First-principles data

Within rMS-RPBEl, the point defect Se_N in CuBC₄N₄ (P4̄3m) (1 in 16) is found to have a net spin magnetization integrated over the cell of 1 μ_B and a largest local magnetic moment (spin contribution) of 0.400 μ_B.
A (101̄1)-oriented surface of hcp Ag (10.9 Å film) was studied in r2SCAN meta-GGA, where its average nearest-neighbor distance equals 2.865 Å, its film thickness (nucleus to nucleus) equals 9.089 Å and its closest atom–atom distance equals 2.848 Å.
Within vdW-DF-cx, Bi₂RhTi₄ (C2/c) (remark: doubtful: the average over energy may be far from the value at the Fermi level itself, and can even change the other way) is found to have an electronic density of states near the Fermi level (within about 0.4 eV) of 1.059 states/eV per atom.
A (101̄0)-oriented surface of AuCs₃O (P6₃/mmc) (13.4 Å film) was studied in vdW-DF3-opt1, where its ionization potential equals 3.19 eV.
Within DFT (PBEsol), Sn2CGe (Pmc21) is found to have an electronic density of states near the Fermi level (within about 0.4 eV) of 0.126 states/eV per atom.
Within WC, a (010)-oriented surface of BiAgBaSe₃ (P2₁/m) (6.4 Å film) is found to have an electron affinity of 3.47 eV.
Within DFT (PBEsol), Pt₃NiRh₄Ge₄ (P4̄3m) is found to have an atomic volume of 15.3 Å³ per atom.
A slab cut parallel to the (110) plane of AlCu₄ (about 12 Å thick ({210} on the underlying cubic axes)) was studied in optPBE-vdW, where its workfunction equals 4.47 eV.
Within HSE12, In substituting for Ti in MgTiF6 (P-31c) (1 in 6) is found to have a computed width of the largest electronic gap close to EF of 6.568 eV, a computed electronic gap between occupied and empty levels of 0.000 eV, a net spin magnetization integrated over the cell of 1 μ_B and a largest local magnetic moment (spin contribution) of 0.144 μ_B.
A (001)-oriented surface of TaHf₄N₄ (I4/m) (4.5 Å film) was studied in r2SCAN meta-GGA, where its average nearest-neighbor distance equals 2.182 Å, its film thickness (nucleus to nucleus) equals 2.473 Å and its closest atom–atom distance equals 2.177 Å.
A slab cut parallel to the (110) plane of PtRuP (about 8 Å thick, with Au for the outermost Pt) was studied in HISS+SOC, where its computed energy gap equals 0.00 eV.
Within rSCAN, InAl3P2SbAs (Cm) (remark: doubtful: it includes the strain energy of another functional's geometry) is found to have a formation energy from the elements of -0.50 eV atom⁻¹.
Within vdW-DF3-opt1, a (001)-oriented surface of LiO₂ (Pbca) (3.7 Å film) is found to have a computed smallest direct gap of 0.781 eV.
Within HSE06+D3(BJ), a sheet of ScTeSe4 (C2/m) (1 layer) is found to have a workfunction of 6.16 eV.
The neutral point defect V_Ge (site 2 of 4) in Ge₄Si₁₁C (Cm) (32-atom cell) was studied in DFT (PBEsol), where its electronic density of states near the Fermi level (within about 0.4 eV) equals 0.185 states/eV per atom.
Within optB88-vdW, the neutral point defect V_Pd (site 1 of 2) in Pd₅PtLa₈ (I4̄) (28-atom cell) is found to have an electronic density of states near the Fermi level (within about 0.4 eV) of 1.011 states/eV per atom.
Within PET-MAD-S 1.6 (machine-learned potential), a neutral Ga-on-Cu antisite in Sc2CuGa2 (P4/mbm) (30-atom cell, from the pure elements) is found to have an E_form of -0.76 eV.
CsGdS2 (P63/mmc) was studied in r2SCAN meta-GGA, where its largest local magnetic moment (spin contribution) equals 7.004 μ_B.
Ga₂Y₅Ge₂ (Cm) was studied in optB88-vdW (remark: doubtful: it includes the strain energy of another functional's geometry), where its formation energy from the elements equals -0.75 eV atom⁻¹.
Within PET-OMAD-S (machine-learned potential), the point defect Zr_Hf (site 3 of 3) in Ti₂Hf₅C₇ (P1̄) (1 in 10) is found to have a substitution energy of 0.18 eV.
A nanosheet of MnMg₂I₆ (P3̄1m) (2 layers) was studied in DFT-LDA, where its electron affinity equals 4.34 eV.
Within HSE06 hybrid DFT, the point defect Fe_Pd in a sheet of PdGeS₃ (1 in 4) (remark: doubtful) is found to have a computed width of the largest electronic gap close to EF of 1.335 eV, a net spin magnetization integrated over the cell of 2 μ_B and a largest local magnetic moment (spin contribution) of 1.992 μ_B.
Eu substituting for Sr (next to 16 In) in Sr2AuIn7 (Cmm2) (1 in 6) was studied in DFT (PBEsol), where its length of lattice vector a equals 6.564 Å, its b-axis length equals 6.570 Å, its lattice constant c equals 12.41 Å, its average bond length at the dopant site (16 nearest neighbors) equals 3.746 Å and its change in cell volume per atom equals -0.554 %.
Within r2SCAN meta-GGA, Cl substituting for O (site 2 of 3) in BaNbP2O8 (C2/m) (1 in 24) is found to have a length of lattice vector a of 8.629 Å, a b-axis length of 5.411 Å, a lattice constant c of 7.727 Å, an average distance from the dopant site to its nearest neighbor of 2.094 Å and a change in cell volume per atom of 2.511 %.